[HSE06 ΔSCF on r²SCAN+rVV10 geometries] amine-functionalized monoclinic HfO₂(001) bearing 3.8 bridging NH₂ and 3.8 bridging OH groups per square nanometer, O atom (bonded to 2 O) of intact adsorbed O3, θ = 0.95 nm⁻² (remark: its lab check passed, but had no case like this; the surface is metastable, as it has a lower form; at best metastable, as a reacted form is lower; a bond of the surface opens; less sure, as electrons probably drifted into a level that the hole pulls down): O 1s BE (vs. E_vac of the adsorbate-free surface, one-point calibration to experiment) = 538.84 eV, O 1s chemical shift referenced to the substrate's own O 1s line = 4.15 eV
[PBEsol ΔSCF on r²SCAN+rVV10 geometries] silanol-terminated SiO₂ (α-cristobalite, (101) face) with 4.9 single ≡Si–OH sites per nm², surface O atom (bonded to Si, and to Ru of the adsorbate; 0.4 Å below the adsorbate-free surface's top heavy atom) beside the adsorbed product of the step O-Ru(C5H5)* + HCOOH → O-Ru(O2CH)* + CpH (earlier: RuCp2 binds at O-H and loses Cp as CpH), θ = 0.61 nm⁻² (remark: its lab check passed, but had no case like this; the product may have lower forms): O 1s BE (vs. E_vac of the adsorbate-free surface, one-point calibration to experiment) = 536.62 eV, O 1s chemical shift referenced to the substrate's own O 1s line = -1.33 eV